Q: What does SevenNet-0 (machine-learned potential) give for B replacing Zn in wurtzite ZnSe (substituted fraction x = 1/18)?
A: The substitution energy is 2.39 eV.

Q: What does PBEsol give for O substituting for N in V4CP2N [P-3m1] (1 in 4)?
A: The substitution energy is -0.48 eV.

Q: What does r2SCAN+SOC give for Pt substituting for Ir (6-fold site) in Ir3Ni5Si8 [Cm] (1 in 6) (remark: doubtful: it includes the strain energy of another functional's geometry)?
A: The substitution energy is 0.21 eV.

Q: What does SevenNet-l3i5 (machine-learned potential) give for Ni replacing Pt (next to 2 Ga and 10 Pt) in Pt8Ga [I4/mmm] (substituted fraction x = 1/24)?
A: The substitution energy is 0.01 eV.

Task: estimate the r2SCAN+SOC result for Ta replacing Ti in Ti2Ru [I4/mmm] (substituted fraction x = 1/18).
Answer: substitution energy 0.04 eV

Task: estimate the TM result for Hg substituting for Al (site 1 of 2) in CuAl3 [I4/mmm] (1 in 24) (remark: doubtful: it includes the strain energy of another functional's geometry).
Answer: substitution energy 0.48 eV

Task: estimate the r2SCAN result for P substituting for O (site 2 of 3) in Ba2Sc2O5 [Pbam] (1 in 20).
Answer: substitution energy 6.52 eV

Task: estimate the PBEsol result for Sn replacing Al in Ga2AlAsSe3 [Cm] (substituted fraction x = 1/6) (remark: doubtful).
Answer: substitution energy 1.77 eV